crystal  space group  case  method  remark  result
the reaction AlClI* → AlI* + Cl* on Al/Cu-terminated θ-CuAl2(101)  -  -  r2SCAN+rVV10//rev-vdW-DF2  this method puts whole depositions too far uphill  reaction energy (each species adsorbed separately) -0.12 eV
interstitial Ag in organosilicate glass (SiCOH) with a methyl-to-Si ratio of 1  -  Fermi level in the centre of the gap  PBEsol on r2SCAN geometries  not checked against measurements; the glass is a bond-switching model  most stable charge state 1 e
2H-aluminium nitride  -  ($\mathrm{N_{i}}$–$\mathrm{N_{i}}$) defect complex, charge +2, Cs symmetry, local vibrational mode: the 3rd highest of 4, mainly a stretch of N-N  DFT (r2SCAN)  -  harmonic wavenumber 1161 cm-1; harmonic wavenumber (¹⁵N in place of ¹⁴N at both of the defect's N) 1140 cm-1; harmonic wavenumber (¹⁵N in place of ¹⁴N at an N 1.37 Å from the defect's N) 1146 cm-1
F adatom on Si-terminated tetragonal WSi$_{2}$(112) at an initial O coverage of 12.9 nm⁻²  -  slab area 1.24 × 10⁻¹⁴ cm² per cell  r2SCAN+rVV10//rev-vdW-DF2  the same calculation in rev-vdW-DF2 missed its lab check on clean surfaces; the surface itself rearranges; may include a further rebuilding of the surface  adsorption energy (negative if bound) -5.77 eV; change in adsorption energy from the clean surface (positive if weaker) -0.16 eV
a-In-Ga-O (cation ratio In:Ga = 1:1)  -  O atom (bonded to 2 In and 1 Ga; 3.95 Å from the defect) at interstitial H (charge -1; as H on metal; nearest metals Ga at 1.5 Å, In at 2.0 Å, In at 2.8 Å, Ga at 3.1 Å and In at 3.5 Å)  DFT (r2SCAN)  such values missed their lab check; a learned potential made the glass; usually not the lowest form at this charge  quadrupole coupling C_Q of ¹⁷O -4.51 MHz; field-gradient asymmetry η 0.68
H at an interstitial site in amorphous In-Ga-Sn oxide (In:Ga:Sn = 4:1:1 at. ratio)  -  averaged over sites, Fermi level at E$_{C}$, chemical potential from ½H$_{2}$  hybrid DFT (HSE06)  a learned potential made the glass; not checked against measurements; some of its traps are shallow in r2SCAN, and may ionise in a larger cell  formation energy (charge -1) 0.84 eV
orthorhombic (Pca2_1) Hf$_{0.5}$Zr$_{0.5}$O$_{2}$(001) ferroelectric capacitor with N-terminated TiN(111) electrodes at zero bias  -  8 cation layers, ordered alloy, rock-salt TiN pseudomorphic to the film, abrupt, single domain, P = 0 for cubic fluorite, 1/2 O vacancy per outermost top-interface cation, P pointing at the top interface  r2SCAN+rVV10  the same calculation in HSE06 missed its lab check; an electrode reconstructed  electron barrier (interface that the polarization points away from) 2.51 eV; electron barrier (interface that the polarization points toward) 2.67 eV; hole barrier (interface that the polarization points away from) 2.13 eV; hole barrier (interface that the polarization points toward) 1.96 eV
gaseous Pt(CO)3(CNMe)  -  name: tricarbonyl(methyl isocyanide)platinum  ωB97M-V//ωB97X-D3(BJ)  -  change in the cation's energy on relaxing from the neutral's geometry -1.07 eV
a-In-Ga-O (cation ratio In:Ga = 1:5)  -  O atom (bonded to 1 In and 2 Ga; 2.21 Å from the defect) (the higher in shift of 2 such) at an O vacancy (charge +2; the missing O was bonded to 3 Ga; nearest metals Ga at 1.8 Å, Ga at 1.9 Å, Ga at 3.3 Å, Ga at 3.5 Å and Ga at 3.6 Å)  DFT (r2SCAN)  not checked against measurements; a learned potential made the glass; includes a lasting rearrangement of the glass; without the cell's charged background, about 0.2 eV higher per unit of positive charge; with the core hole its sign may differ  initial-state O 1s binding-energy shift (relative to its element's mean in the defect-free film) 0.17 eV; initial-state O 1s binding-energy shift (relative to the same atom without the defect) 0.22 eV
ScAl  Pm$\bar{3}$m, #221  solute Ni atoms, chemical potentials bounded by the elemental phases or spontaneous vacancy formation, competing compounds not considered  RPBE on r2SCAN geometries  the same calculation in r2SCAN missed its lab check; may not be converged with the cell's size; this route is in doubt  equilibrium activation energy of diffusion by Sc vacancies, from its most stable site (Sc-rich) 3.46 eV; equilibrium activation energy of diffusion by Sc vacancies, from its most stable site (Al-rich) 1.65 eV
hexagonal germanium oxide  -  vanadium hopping between interstitial positions, path: the lowest for long-range travel along one line, charge +2  hybrid DFT (HSE06)  not checked against measurements  migration barrier 0.32 eV
wurtzite gallium(III) nitride  -  ($\mathrm{Va_{N}}$–$\mathrm{Be_{Ga}}$) defect complex, charge 0, atom: Be with 3 N at 1.70 Å, part of the defect  PBEsol ΔSCF on r2SCAN geometries  such values missed their lab check, which had only other elements  core-level Be 1s binding-energy shift (relative to Be on Ga's site at charge -1) 0.69 eV
Ir(111) surface with a 1/4 ML (2×2) oxygen overlayer in fcc hollow sites  -  N atom (bonded to 2 C and Si) of intact adsorbed SiH3(NEt2), coverage 0.98 × 10¹⁴ cm⁻²  r2SCAN ΔSCF on r2SCAN+rVV10 geometries  not checked against measurements; at best metastable, as a reacted form is lower  core-level N 1s binding-energy shift (relative to N bonded to 2 C and Si in gaseous SiH3(NEt2), after adding the adsorbate-free surface's work function) -0.08 eV; initial-state part of the N 1s shift (relative to N bonded to 2 C and Si in gaseous SiH3(NEt2), after adding the adsorbate-free surface's work function) 2.33 eV; final-state (screening) part of the N 1s shift (relative to N bonded to 2 C and Si in gaseous SiH3(NEt2), after adding the adsorbate-free surface's work function) -2.41 eV
a-In-Zn-O (cation ratio In:Zn = 1:3)  -  In atom (bonded to 6 O at 2.13 to 2.27 Å), quenched sample no. 6, free of defects  DFT (r2SCAN)  such values missed their lab check, which had only other elements; a learned potential made the glass  quadrupole coupling C_Q of ¹¹⁵In -128 MHz; field-gradient asymmetry η 0.32
amorphous SiO$_{2}$ with surface trimethylsilyloxy (2.1 nm⁻²) and OH (2.1 nm⁻²) species  -  band of the antisymmetric Si-O stretch of OH bonded to Si (one mode per cell), computational cell 1.5 nm² in area  r2SCAN+rVV10  not checked against measurements; one small patch, and a learned potential made the glass  infrared intensity (per cell, field normal to the surface) 4.8 km/mol
fluorinated anatase TiO2(101), with 5.2 terminal F and 5.2 bridging F per nm², after adsorbing 1.7 HF per nm²  -  periodic surface cell, 1.16 nm² in area  rev-vdW-DF2//r2SCAN+rVV10  a rebuilt layer, which a real surface needn't reach  shift of the vacuum level from the unmodified surface (against the potential deep in the slab) -0.80 eV